Calculated properties

compound	space group	system	theory	remark	ΔE relative to the R-3 configuration [meV/atom]
CdHfO3	R3	R3 order with 88% unlike pairs	DFT (LDA)	doubtful: it includes the strain energy of another functional's geometry	19.75
AuAgF6	P-3, trigonal	-	DFT (PBEsol)	doubtful: two programs disagree under PBEsol	41.94
CuAlF6	P-3	-	WC	doubtful: it includes the strain energy of another functional's geometry	-46.01
MgRhF6	P-3, trigonal	-	DFT (PBEsol)	doubtful	164.2
CoPdO3	R3c, rhombohedral	R3 order with 100% unlike pairs	RPA@r2SCAN	-	16.52